DFT results

According to r²SCAN+rVV10, 1T-SiTe2 (space group P-3m1) has a formation energy from the elements of 0.04 eV per atom.
According to r2SCAN, orthorhombic CsPbTeF₇ (space group Pmn2₁) has a formation energy from the elements of -2.50 eV per atom.
At the r2SCAN level, Ca2Sb2O7 (space group Imma) shows a formation energy from the elements of -2.36 eV per atom.
According to PBE, L12 La₃In has a formation energy from the elements of -0.30 eV per atom.
At the r2SCAN level, tetragonal Ba₄Ta₃O₈N₂ (space group I4/mmm) shows a formation energy from the elements of -2.82 eV per atom.
At the r2SCAN level, hexagonal Th₃RhIr₂Sn₃ (space group P6̄2m) shows a formation energy from the elements of -0.98 eV per atom.
At the r²SCAN+rVV10 level, Na2Eu3 (space group C2/m) shows a formation energy from the elements of 0.04 eV per atom.
At the r2SCAN level, rhombohedral Rb₂Pd₂Pt (space group R3̄m) shows a formation energy from the elements of -0.09 eV per atom.
At the r2SCAN level, rhombohedral ScBe₃AlC₃ (space group R3m) shows a formation energy from the elements of -0.40 eV per atom.
At the HSE06 level, AuScO2 (space group R-3m) shows a formation energy from the elements of -2.32 eV per atom.
According to r2SCAN, tetragonal Ti₂SnH₃ (space group P4/nmm) has a formation energy from the elements of -0.40 eV per atom.
According to r2SCAN, rhombohedral ScHf₂S₆ (space group R3̄m) has a formation energy from the elements of -1.68 eV per atom.